r²SCAN gives the (Sn$_{Ga}$ + N$_{As}$) complex in zinc-blende GaAs (charge 0, C3v symmetry, atom: the defect's N, with 3 Ga and 1 Sn as neighbours) a largest eigenvalue of the on-site force-constant matrix (all other atoms held fixed) of 10.9 eV/Å², a self-force constant along the middle principal axis with the rest of the lattice frozen of 10.8 eV/Å² and a minimum principal value of the onsite force-constant tensor Φ$_{ii}$ (all other atoms clamped) of 3.78 eV/Å². r²SCAN gives Ag on Zn's site next to interstitial Li in wurtzite ZnO in P63mc (charge 0, Cs symmetry, atom: the defect's Li, with 3 O, 5 Zn and 1 Ag as neighbours) a largest eigenvalue of the on-site force-constant matrix (all other atoms held fixed) of 11.7 eV/Å², a self-force constant along the middle principal axis with the rest of the lattice frozen of 5.87 eV/Å² and a minimum principal value of the onsite force-constant tensor Φ$_{ii}$ (all other atoms clamped) of 3.13 eV/Å². r²SCAN predicts that the (O$_{C}$ + N$_{C}$) complex in 4H-SiC (4H polytype, charge -1, C1 symmetry, atom: the defect's O, with 2 Si as neighbours) has a largest eigenvalue of the on-site force-constant matrix (all other atoms held fixed) of 46.3 eV/Å², a self-force constant along the middle principal axis with the rest of the lattice frozen of 12.7 eV/Å² and a minimum principal value of the onsite force-constant tensor Φ$_{ii}$ (all other atoms clamped) of 5.22 eV/Å². r²SCAN gives the (O$_{i}$ + La$_{Al}$) complex in α-Al$_2$O$_3$ in R-3c (charge 0, C1 symmetry, atom: the defect's O, with 1 O, 1 Al and 1 La as neighbours) a largest eigenvalue of the on-site force-constant matrix (all other atoms held fixed) of 41.4 eV/Å², a self-force constant along the middle principal axis with the rest of the lattice frozen of 24.9 eV/Å² and a minimum principal value of the onsite force-constant tensor Φ$_{ii}$ (all other atoms clamped) of 8.68 eV/Å². r²SCAN predicts that the (Cu$_{i}$ + C$_{Si}$) complex in quartz (SiO$_2$) in P3$_2$21 (charge 0, C1 symmetry, atom: the defect's C, with 2 O and 1 Cu as neighbours) has a largest eigenvalue of the on-site force-constant matrix (all other atoms held fixed) of 56.8 eV/Å², a self-force constant along the middle principal axis with the rest of the lattice frozen of 52.8 eV/Å² and a minimum principal value of the onsite force-constant tensor Φ$_{ii}$ (all other atoms clamped) of 5.70 eV/Å². r²SCAN predicts that the (O$_{N}$ + B$_{Al}$) complex in wurtzite AlN in P6$_3$mc (charge -1, C1 but nearly Cs symmetry, atom: the defect's B, with 3 N and 2 Al as neighbours) has a largest eigenvalue of the on-site force-constant matrix (all other atoms held fixed) of 20.0 eV/Å², a self-force constant along the middle principal axis with the rest of the lattice frozen of 14.8 eV/Å² and a minimum principal value of the onsite force-constant tensor Φ$_{ii}$ (all other atoms clamped) of 13.3 eV/Å². r²SCAN gives O on Se's site next to interstitial H in 2H-WSe2 in P63/mmc (2H polytype, at the measured lattice, charge 0, C3v symmetry, atom: the defect's H, with 1 O as neighbours) (remark: a nearby empty level may soften the modes too much) a largest eigenvalue of the on-site force-constant matrix (all other atoms held fixed) of 38.3 eV/Å², a self-force constant along the middle principal axis with the rest of the lattice frozen of 1.97 eV/Å² and a minimum principal value of the onsite force-constant tensor Φ$_{ii}$ (all other atoms clamped) of 1.94 eV/Å². r²SCAN gives the (Y$_{Hf}$ + N$_{O}$) complex in HfO$_2$ in Pca2$_1$ (charge 0, at a 3-fold site of O, C1 symmetry, atom: the defect's N, with 1 O, 3 Hf and 1 Y as neighbours) a largest eigenvalue of the on-site force-constant matrix (all other atoms held fixed) of 26.3 eV/Å², a self-force constant along the middle principal axis with the rest of the lattice frozen of 13.8 eV/Å² and a minimum principal value of the onsite force-constant tensor Φ$_{ii}$ (all other atoms clamped) of 9.33 eV/Å².